Computed values

[r²SCAN + T-matrix and Boltzmann transport] zinc-blende ZnTe, P replacing Zn (P_{Zn}), charge state +1, free-carrier scattering neglected, defect concentration 1 × 10²⁰ cm⁻³ (remark: this method missed its lab check on dopants that give free carriers; the defect's scattering is probably a little low): average phonon-defect relaxation rate 1/τ at 0.5 THz, force-constant change only = 1.5 ns⁻¹, average phonon-defect relaxation rate 1/τ at 1 THz, force-constant change only = 110 ns⁻¹, average phonon-defect relaxation rate 1/τ at 1.5 THz, force-constant change only = 65 ns⁻¹, average phonon-defect relaxation rate 1/τ at 2 THz, force-constant change only = 37 ns⁻¹
[HSE06 (partly with r²SCAN force constants) + T-matrix and Boltzmann transport] 4H-silicon carbide, Cd replacing C (Cd_{C}), 4H polytype, 1×10²⁰ cm⁻³ neutral defects on hexagonal C sites, 2 unpaired electrons each (remark: the same calculation in r2SCAN missed its lab check; leaves out scattering by the defect's spin or reorientation; from a small supercell, whose images affect the defect strongly): average phonon-defect relaxation rate 1/τ at 2 THz, force-constant change only = 0.69 ns⁻¹, average phonon-defect relaxation rate 1/τ at 3 THz, force-constant change only = 4.2 ns⁻¹, average phonon-defect relaxation rate 1/τ at 4 THz, force-constant change only = 21 ns⁻¹, average phonon-defect relaxation rate 1/τ at 6 THz, force-constant change only = 280 ns⁻¹, average phonon-defect relaxation rate 1/τ at 8 THz, force-constant change only = 200 ns⁻¹, average phonon-defect relaxation rate 1/τ at 12 THz, force-constant change only = 150 ns⁻¹
[PBEsol (partly with r²SCAN force constants) + T-matrix and Boltzmann transport] ZnInGaO4 (indium gallium zinc oxide) [No. 160], K replacing In (K_{In}), ordered model, q = -2, n_def = 1×10²⁰ cm⁻³, without phonon-carrier scattering (remark: the same calculation in r2SCAN missed its lab check on dopants that give free carriers; the defect's scattering is probably a little low; the real, disordered material conducts heat much less well): average phonon-defect relaxation rate 1/τ at 0.5 THz, force-constant change only = 0.032 ns⁻¹, average phonon-defect relaxation rate 1/τ at 1 THz, force-constant change only = 0.57 ns⁻¹, average phonon-defect relaxation rate 1/τ at 1.5 THz, force-constant change only = 45 ns⁻¹, average phonon-defect relaxation rate 1/τ at 2 THz, force-constant change only = 8.5 ns⁻¹, average phonon-defect relaxation rate 1/τ at 3 THz, force-constant change only = 68 ns⁻¹, average phonon-defect relaxation rate 1/τ at 4 THz, force-constant change only = 69 ns⁻¹
[r²SCAN + T-matrix and Boltzmann transport] wurtzite AlN [P63mc], Cr on Al's site, neutral, 3 unpaired electrons, 1e20 defects/cm³ (remark: this method missed its lab check; leaves out scattering by the defect's spin or reorientation): average phonon-defect relaxation rate 1/τ at 2 THz, force-constant change only = 1.8 ns⁻¹, average phonon-defect relaxation rate 1/τ at 3 THz, force-constant change only = 13 ns⁻¹, average phonon-defect relaxation rate 1/τ at 4 THz, force-constant change only = 67 ns⁻¹, average phonon-defect relaxation rate 1/τ at 6 THz, force-constant change only = 110 ns⁻¹, average phonon-defect relaxation rate 1/τ at 8 THz, force-constant change only = 63 ns⁻¹, average phonon-defect relaxation rate 1/τ at 12 THz, force-constant change only = 30 ns⁻¹
[r²SCAN + T-matrix and Boltzmann transport] diamond (carbon), substitutional I dopant (I_{C}), q = +2, S = 1/2, n_def = 1 × 10²⁰ cm⁻³, no scattering by free electrons or holes (remark: this method missed its lab check on dopants that give free carriers; leaves out scattering by the defect's spin or reorientation): average phonon-defect relaxation rate 1/τ at 4 THz, force-constant change only = 5.0 ns⁻¹, average phonon-defect relaxation rate 1/τ at 6 THz, force-constant change only = 56 ns⁻¹, average phonon-defect relaxation rate 1/τ at 8 THz, force-constant change only = 420 ns⁻¹, average phonon-defect relaxation rate 1/τ at 12 THz, force-constant change only = 150 ns⁻¹, average phonon-defect relaxation rate 1/τ at 16 THz, force-constant change only = 150 ns⁻¹, average phonon-defect relaxation rate 1/τ at 24 THz, force-constant change only = 120 ns⁻¹
[PBEsol (partly with r²SCAN force constants) + T-matrix and Boltzmann transport] zinc-blende ZnSe [No. 216], N replacing Se (N_{Se}), charge state -1, free-carrier scattering neglected, defect concentration 1 × 10²⁰ cm⁻³ (remark: the same calculation in r2SCAN missed its lab check on dopants that give free carriers; the defect's scattering is probably a little low): average phonon-defect relaxation rate 1/τ at 0.5 THz, force-constant change only = 0.020 ns⁻¹, average phonon-defect relaxation rate 1/τ at 1 THz, force-constant change only = 0.57 ns⁻¹, average phonon-defect relaxation rate 1/τ at 1.5 THz, force-constant change only = 6.8 ns⁻¹, average phonon-defect relaxation rate 1/τ at 2 THz, force-constant change only = 44 ns⁻¹, average phonon-defect relaxation rate 1/τ at 3 THz, force-constant change only = 100 ns⁻¹
[PBEsol (partly with r²SCAN force constants) + T-matrix and Boltzmann transport] MgO (magnesium oxide) [No. 225], interstitial P atom (P_{i}), charge state -1, free-carrier scattering neglected, defect concentration 1 × 10²⁰ cm⁻³ (remark: the same calculation in r2SCAN missed its lab check on dopants that give free carriers; the defect's scattering is probably a little low): average phonon-defect relaxation rate 1/τ at 2 THz, force-constant change only = 14 ns⁻¹, average phonon-defect relaxation rate 1/τ at 3 THz, force-constant change only = 120 ns⁻¹, average phonon-defect relaxation rate 1/τ at 4 THz, force-constant change only = 440 ns⁻¹, average phonon-defect relaxation rate 1/τ at 6 THz, force-constant change only = 420 ns⁻¹, average phonon-defect relaxation rate 1/τ at 8 THz, force-constant change only = 230 ns⁻¹, average phonon-defect relaxation rate 1/τ at 12 THz, force-constant change only = 330 ns⁻¹
[HSE06 (partly with r²SCAN force constants) + T-matrix and Boltzmann transport] β-Ga2O3 [C2/m], Ce on Ga's site, octahedral Ga site, charge +1, no free-carrier scattering, 1e20 defects/cm³ (remark: the same calculation in r2SCAN missed its lab check on dopants that give free carriers; the defect's scattering is probably a little low; the longest shear waves are probably too slow): average phonon-defect relaxation rate 1/τ at 1 THz, force-constant change only = 0.48 ns⁻¹